| compound | space group | functional | result | observed |
|---|---|---|---|---|
| Hf2ZnGe | P21/m | r2SCAN | Hf 5d orbital occupancy per atom 3.3; barycentre of the filled part of the Hf 5d band referenced to the Fermi energy -1.96 eV; Zn 3d orbital occupancy per atom 9.9; barycentre of the filled part of the Zn 3d band referenced to the Fermi energy -7.50 eV; Ge 4s orbital occupancy per atom 1.3; barycentre of the filled part of the Ge 4s band referenced to the Fermi energy -9.33 eV | - |
| monoclinic K₅H₃S₅O₁₄ | C2/m | r²SCAN shifted to the HSE06 gap | E_onset (direct absorption, α = 1/μm) 5.24 eV; theoretical absorption onset energy minus bandgap 0.03 eV; E_onset (direct absorption, α = 10/μm) 5.24 eV; direct-transition absorption coefficient α(589 nm) 0.00 per μm; limiting efficiency of a 0.5-micrometre-thick solar cell based on the direct absorption spectrum 0.0 % | - |
| trigonal RbCuGa₂Cl₈ | P-3 | r²SCAN+rVV10 | electron effective mass 0.50 mₑ | - |
| triclinic C₄H₆N₂O₇SSr | P-1 | r²SCAN+rVV10 | 11 component of the elastic stiffness tensor in Voigt notation 62.9 GPa; 12 component of the elastic stiffness tensor in Voigt notation 15.1 GPa; 13 component of the elastic stiffness tensor in Voigt notation 15.0 GPa; 22 component of the elastic stiffness tensor in Voigt notation 90.6 GPa; 23 component of the elastic stiffness tensor in Voigt notation 13.1 GPa; 33 component of the elastic stiffness tensor in Voigt notation 53.9 GPa | - |
| orthorhombic CaSc₄Te₆ | Cmcm | r²SCAN+rVV10 | ⟨q_Bader⟩(Ca) 1.48 e; ⟨q_Bader⟩(Sc) 1.61 e; ⟨q_Bader⟩(Te) -1.32 e | - |
| monoclinic RaSrSiS₄ | P2₁/m | r²SCAN+rVV10 | theoretical smallest same-k valence-to-conduction gap with SOC 3.65 eV | - |
| trigonal K₂ThI₆ | P-31m | r²SCAN with spin–orbit coupling | r2SCAN band gap with spin-orbit coupling 3.28 eV | - |
| NiAuSi2 | P-3m1 | r2SCAN | real permittivity ε′ at 633 nm -3.6; imaginary part of the relative permittivity at 633 nm 15 | - |
| monoclinic Cs₅NpS₆ | C2/m | r²SCAN+rVV10 | normalized first moment of the occupied S 3p projected density of states about the VBM -1.31 eV | - |
| orthorhombic Ca₃Pd₄Al₄ | Immm | r2SCAN | dip position in the reflection spectrum 410 nm; reflectivity at the bottom of the spectral dip 42 % | - |
| orthorhombic Cs₃InI₄ | Cmmm | r²SCAN with spin–orbit coupling | valence-band spin splitting 0.00 meV; valence-band spin-splitting coefficient α 0.00 eV Å; CB spin splitting 0.00 meV; spin-splitting strength α in the conduction band 0.00 eV Å | - |
| CeAuSb2 | P4/nmm | r²SCAN+rVV10 | average Bader volume of Ce 21.1 Å^3; average Bader volume of Au 22.1 Å^3; average Bader volume of Sb 28.5 Å^3 | - |
| Hf4Ir7Si6 | Im-3m | r2SCAN | total DOS at the Fermi energy calculated with SOC 0.20 per eV per atom; atomisation energy per atom including spin-orbit effects 6.72 eV per atom | - |
| orthorhombic Zn₂Ga₅Al₂ | Ima2 | r2SCAN | Vzz at the Al nucleus 1.55 ×10²¹ V/m²; quadrupole asymmetry parameter for aluminum 0.63; abs(CQ) for Al 5.48 MHz; highest NQR transition frequency for Al 1.54 MHz | - |
| hexagonal CaNi₄Zn | P-6m2 | r2SCAN | abs. cross section per particle volume (small sphere in water, 400–700 nm) 20 μm²/μm³; abs. cross section per particle volume (small sphere in water, 700–1350 nm) 4.3 μm²/μm³ | - |
| orthorhombic Hf₃Ir₂Zn | Cmmm | r2SCAN | interband part of Im ε(ω) at a photon energy of 3 eV 12; interband part of Im ε(ω) at a photon energy of 5 eV 13 | - |
| triclinic C₄H₆N₄O₃S₂ | P-1 | r²SCAN+rVV10 shifted to the HSE06 gap | refractive index at 589 nm in a direction 48° from the b axis 1.58; principal refractive index at 589 nm (50° from a) 1.92; refractive index at 36° from [001] at a wavelength of 589 nm 1.99 | - |
| trigonal Ba₂NiZn₆ | P-3m1 | r2SCAN | Vzz at the Ba nucleus 0.12 ×10²¹ V/m²; quadrupole asymmetry parameter for barium 0.00; abs(CQ) for Ba 0.659 MHz; highest NQR transition frequency for Ba 0.330 MHz; Vzz at the Ni nucleus -0.29 ×10²¹ V/m²; quadrupole asymmetry parameter for nickel 0.00 | - |
| triclinic C₆H₂₀CuNiO₁₆ | P-1 | r²SCAN+U+rVV10 | B/G 2.26; longitudinal wave velocity 4.60 km s⁻¹; transverse sound velocity 2.42 km s⁻¹; mean sound speed 2.71 km s⁻¹; θ_Debye 401 K; κ_min 1.3 W/mK | - |
| monoclinic FrPtP | P2₁/c | r²SCAN+rVV10 | Pt 5d orbital occupancy per atom 9.0; barycentre of the filled part of the Pt 5d band referenced to the Fermi energy -3.43 eV; P 3p orbital occupancy per atom 3.9; barycentre of the filled part of the P 3p band referenced to the Fermi energy -3.27 eV | - |
| cubic TiCoRuSi | F-43m | r2SCAN | Ti-3d N(EF) per eV per Ti atom 0.38; Co-3d N(EF) per eV per Co atom 0.33; Ru-4d N(EF) per eV per Ru atom 0.28; Si-3p N(EF) per eV per Si atom 0.19 | - |
| Zr2NiSb2 | P63/mmc | r2SCAN | Vzz at the Zr nucleus -2.70 ×10²¹ V/m²; quadrupole asymmetry parameter for zirconium 0.00; abs(CQ) for Zr 11.5 MHz; highest NQR transition frequency for Zr 3.44 MHz; Vzz at the Ni nucleus -3.92 ×10²¹ V/m²; quadrupole asymmetry parameter for nickel 0.00 | - |
| K2La2Ti3O10 | I4/mmm | HSE06 | theoretical direct band gap 3.76 eV; theoretical band gap including spin-orbit coupling 3.58 eV | band gap = 3.5 eV |
| orthorhombic SrPd₂Ge | Pnma | r2SCAN | Sr-4d N(EF) per eV per Sr atom 0.29; Pd-4d N(EF) per eV per Pd atom 0.23; Ge-4s N(EF) per eV per Ge atom 0.036; Ge-4p N(EF) per eV per Ge atom 0.57 | - |
| orthorhombic Ti₄NiN₂ | Cmcm | r2SCAN | dNN(Ti–N) 2.08 Å; dNN(Ti–Ni) 2.41 Å | - |
| monoclinic C₁₃H₁₂O₅ | P2₁ | HSE06 | theoretical direct band gap 4.29 eV; theoretical band gap including spin-orbit coupling 4.29 eV | - |
| trigonal Y₂NiPt₃Al₂ | P3m1 | r2SCAN | atomic volume 18.2 Å³/atom | - |
| trigonal Pu₃SeBr₇ | P3m1 | r²SCAN+rVV10 | atomic volume 35.6 Å³/atom | - |
| SrYAuSi3 | Fmmm | r2SCAN | electronic density of states at the Fermi level N(EF) 0.37 per eV per atom | - |
| tetragonal Co₄Pt₅ | I4/mmm | r2SCAN | shortest Co–Co distance 2.37 Å; shortest Pt–Pt distance 2.62 Å | - |
| orthorhombic InSiAs | Imm2 | r²SCAN+rVV10 | average Bader volume of In 23.6 Å^3; average Bader volume of Si 21.0 Å^3; average Bader volume of As 30.6 Å^3 | - |
| triclinic P₅N₅Br₁₀ | P-1 | r²SCAN+rVV10 shifted to the HSE06 gap | refractive index at 589 nm in a direction 29° from the b axis 1.85; refractive index at 25° from [001] at a wavelength of 589 nm 1.88; principal refractive index at 589 nm (46° from a) 1.98 | - |